Task: estimate the DD-PBE0 on HSE06 geometries result for the ($\mathrm{Vac_{As}}$–$\mathrm{Be_{Ga}}$) defect complex in ZB GaAs (charge +1, spin 1/2, about Cs symmetry, nucleus: Ga with 4 As at 2.45 to 2.48 Å, 4.04 Å from the atom with the most spin, mean of 2 alike) (remark: this charge is never the stable one; the isotropic part lacks core polarization).
Answer: Fermi contact term for ⁶⁹Ga 53.9 MHz and axial hyperfine coupling constant b of ⁶⁹Ga (with A∥ = a + 2b) 4.12 MHz

Q: What does r2SCAN on HSE06 geometries give for the ($\mathrm{Ga_{Zr}}$–$\mathrm{Ga_{Zr}}$) defect complex in m-ZrO$_2$ (charge -1, spin 1/2, about C1 symmetry, nucleus: Ga with 6 O at 1.93 to 2.07 Å, part of the defect, 1.98 Å from the atom with the most spin) (remark: this charge is never the stable one; the isotropic part lacks core polarization; in a test radical the isotropic part was over 25% off the all-electron value)?
A: The Fermi contact term for ⁶⁹Ga is -71.2 MHz and the axial hyperfine coupling constant b of ⁶⁹Ga (with A∥ = a + 2b) is -0.76 MHz.

Task: estimate the PBEsol on HSE06 geometries result for the ($\mathrm{Vac_{Ga}}$–$\mathrm{Mn_{Ga}}$) defect complex in wurtzite GaN (charge -3, spin 2, about Cs symmetry, nucleus: Ga with 4 N at 1.92 to 1.96 Å, 3.24 Å from the atom with the most spin, mean of 2 alike) (remark: may be spin-contaminated; the isotropic part lacks core polarization).
Answer: Fermi contact term for ⁶⁹Ga 14.0 MHz and axial hyperfine coupling constant b of ⁶⁹Ga (with A∥ = a + 2b) 0.65 MHz

Q: What does DD-PBE0 on HSE06 geometries give for Te on P's site next to a vacancy of Ga in zinc-blende GaP (space group F-43m) (charge +1, spin 3/2, about C3v symmetry, nucleus: Ga with 4 P at 2.35 to 2.37 Å, 2.36 Å from the atom with the most spin, mean of 3 alike) (remark: the ground state is unsure; the isotropic part lacks core polarization)?
A: The Fermi contact term for ⁶⁹Ga is -12.1 MHz and the axial hyperfine coupling constant b of ⁶⁹Ga (with A∥ = a + 2b) is 1.57 MHz.